DFT results

Within r2SCAN+rVV10, tetragonal (P42/nmc) Hf0.5Zr0.5O2 with Mg on 6.25% of the cation sites and W on 6.25% of the cation sites (stress-free, one quasi-random Hf14Zr14Mg2W2O64 cell) (remark: the tetragonal cell is distorted, and is tetragonal only on average) is found to have an average QTAIM atomic charge of Mg of 1.77 e, an average QTAIM atomic charge of Hf of 2.73 e, an average QTAIM atomic charge of Zr of 2.69 e, an average QTAIM atomic charge of W of 3.14 e and an average QTAIM atomic charge of O of -1.34 e.
antipolar o-ZrO$_2$ (Pbca) with 6.25% of cation sites occupied by Mg and 6.25% by W (cell and ions relaxed to zero stress, single Zr$_{28}$Mg$_2$W$_2$O$_{64}$ SQS cell) was studied in r2SCAN+rVV10, where its average QTAIM atomic charge of Mg equals 1.78 e, its average QTAIM atomic charge of Zr equals 2.69 e, its average QTAIM atomic charge of W equals 3.15 e and its average QTAIM atomic charge of O equals -1.33 e.
zincblende Zn$_{0.67}$Mg$_{0.33}$O with 4.17% Al and 2.08% charge-compensating vacancies on the cation sublattice (cell and ions relaxed to zero stress, single Zn$_{29}$Mg$_{16}$Al$_2$O$_{48}$ SQS cell) was studied in r2SCAN+rVV10, where its average QTAIM atomic charge of Mg equals 1.73 e, its average QTAIM atomic charge of Zn equals 1.27 e, its average QTAIM atomic charge of Al equals 2.56 e and its average QTAIM atomic charge of O equals -1.45 e.